{"compound": "CaLu3", "space_group": "P-6m2", "method": "GGA-PBEsol", "volume [Å³/atom]": 30}
{"compound": "Al2GaInP4", "space_group": "Pmm2", "method": "r2SCAN meta-GGA", "volume [Å³/atom]": 22}
{"compound": "AuCa2N", "space_group": "R3m", "method": "mTASK", "calculated band gap [eV]": 1.4}
{"compound": "Be2MgCdSe4", "space_group": "I-4", "method": "PET-OMat-S (machine-learned potential)", "formation energy [eV/atom]": -0.8}
{"compound": "O6PbPtSb", "space_group": "P312", "method": "r2SCAN meta-GGA", "lowest optical phonon at the zone centre (negative if imaginary) [cm⁻¹]": 92.43}
{"compound": "Ba2PdSe", "space_group": "R-3m", "method": "GGA-PBEsol", "formation energy [eV/atom]": -1.1}
{"compound": "C2NV3", "space_group": "Immm", "system": "under biaxial strain of +1% in the (001) plane", "method": "HSE06 hybrid DFT", "lowest optical phonon at the zone centre (negative if imaginary) [cm⁻¹]": -176.2}
{"compound": "IrMoTa2", "space_group": "Fm-3m", "system": "in the Ta2NbIr lattice", "method": "PET-MAD-S 1.6 (machine-learned potential)", "lowest optical phonon at the zone centre (negative if imaginary) [cm⁻¹]": 111.3}
{"compound": "Ni2W", "space_group": "Immm", "system": "under biaxial strain of -1% in the (001) plane", "method": "GGA-PBEsol", "lowest optical phonon at the zone centre (negative if imaginary) [cm⁻¹]": 149.8}
{"compound": "Bi2Ti3", "space_group": "R-3m", "method": "DFT-LDA", "formation energy [eV/atom]": -0.3}
{"compound": "Ga5AlP4Sb2", "space_group": "Pmm2", "method": "HSE06 hybrid DFT", "lattice constant a [Å]": 4.018, "lattice constant b [Å]": 12.07, "lattice constant c [Å]": 5.689, "density [g/cm³]": 4.471, "mean distance to the nearest neighbour [Å]": 2.423, "shortest distance from Ga to its first shell of neighbours [Å]": 2.366}
{"compound": "Ir3P4RhS4", "space_group": "R3", "method": "HSE06+BSE", "refractive index at 589 nm with excitons": 4.114}
{"compound": "AlCuIn4Te8", "space_group": "P-42m", "method": "GGA-PBEsol", "remark": "without LO-TO splitting", "highest zone-center phonon [cm-1]": 309}
{"compound": "BiIn2S2Sb", "space_group": "Cm", "system": "under uniaxial strain of -2% in the [010] direction", "method": "HSE06+D3(BJ)", "calculated smallest direct gap [eV]": 1.266, "energy relative to the unstrained cell [meV/atom]": 1.508, "uniaxial stress, positive in tension [GPa]": -0.931}
{"compound": "aluminum sulfide", "space_group": "C2/m", "system": "under biaxial strain of -1% in the (001) plane", "method": "r2SCAN+D3(BJ)", "lattice constant a [Å]": 13.20, "lattice constant b [Å]": 3.642, "lattice constant c [Å]": 9.231, "density [g/cm³]": 2.270, "mean distance to the nearest neighbour [Å]": 2.209, "shortest distance from S to its first shell of neighbours [Å]": 2.165, "observed": "unstrained Al2S3 (hexagonal, P63mc): density 2.37 g/cm³"}
{"compound": "Br2PtS", "space_group": "P21/m", "method": "rVV10", "lowest optical phonon at the zone centre (negative if imaginary) [cm⁻¹]": 37.46}
{"compound": "rock salt tantalum carbide", "system": "+1.5% shear, axes [001] and [110]", "method": "r2SCAN-L", "density of states within about 0.2 eV of the Fermi level [states/eV per atom]": 0.320, "mean Fermi velocity [10⁵ m/s]": 9.332, "energy relative to the unstrained cell [meV/atom]": 1.444, "shear stress [GPa]": 2.828}
{"compound": "AsCdSbSr2", "space_group": "Cmc21", "system": "under biaxial strain of +0.5% in the (010) plane", "method": "PET-OMat-S (machine-learned potential)", "energy relative to the unstrained cell [meV/atom]": 0.389, "mean in-plane stress, positive in tension [GPa]": 0.370}
{"compound": "N4V3W", "space_group": "P3m1", "method": "r2SCAN meta-GGA", "density of states within about 0.2 eV of the Fermi level [states/eV per atom]": 0.594}
{"compound": "Bi2LaLi", "space_group": "P4/nmm", "system": "in the LaPdBi2 lattice", "method": "r2SCAN meta-GGA", "remark": "without LO-TO splitting", "highest zone-center phonon [cm-1]": 368}
{"compound": "PbGeO4", "space_group": "P-421m", "method": "PET-OMAD-S (machine-learned potential)", "elastic constant C44 [GPa]": 63.23, "Poisson's ratio (Hill average)": 0.309}
{"compound": "Al3AsInP3", "space_group": "Amm2", "system": "at a pressure of 0.5 GPa", "method": "PET-OMat-S (machine-learned potential)", "mean lattice thermal conductivity at 300 K [W/(m K)]": 23.57, "mean lattice thermal conductivity at 300 K with a single isotope of each element [W/(m K)]": 23.61}
{"compound": "C4HfSiW2", "space_group": "P3m1", "method": "GGA-PBEsol", "lowest optical phonon at the zone centre (negative if imaginary) [cm⁻¹]": 68.03}
{"compound": "N3TiVW", "space_group": "P-6", "method": "HSE06 hybrid DFT", "calculated band gap [eV]": 0.0}
{"compound": "PtTa5", "space_group": "P2/m", "method": "DFT-LDA", "calculated band gap [eV]": 0.0}
{"compound": "OSe2Sr3", "space_group": "P-3m1", "method": "GGA-PBEsol", "volume [Å³/atom]": 25}
{"compound": "Cs4F5Tl", "space_group": "I4", "method": "PET-MAD-S 1.6 (machine-learned potential)", "volume [Å³/atom]": 26}
{"compound": "Sn5Si2C", "space_group": "P3m1", "system": "at 8 GPa", "method": "HSE06 hybrid DFT", "volume [Å³/atom]": 23}
{"compound": "Cu3V", "space_group": "Pm-3m", "method": "MACE-MPA-0 (machine-learned potential)", "formation energy [eV/atom]": 0.2}
{"compound": "Cd2Ir3Sr6Zn", "space_group": "Cm", "method": "r2SCAN meta-GGA", "density of states within about 0.4 eV of the Fermi level [states/eV per atom]": 0.581, "shear modulus (Hill average) [GPa]": 8.03, "Young's modulus (Hill average) [GPa]": 21.70, "highest zone-centre vibration of the computed cell [cm⁻¹]": 216.0, "energy of mixing from Sr2IrZn and Sr2IrCd in the R3m structure [meV/atom]": -2.226, "Poisson's ratio (Hill average)": 0.352}
{"compound": "CaLaO6TaZn", "space_group": "Cm", "method": "GGA-PBEsol", "static dielectric constant": 60}
{"compound": "GeNbSi3W", "space_group": "Cm", "method": "PET-OMAD-S (machine-learned potential)", "remark": "without LO-TO splitting", "highest zone-center phonon [cm-1]": 368}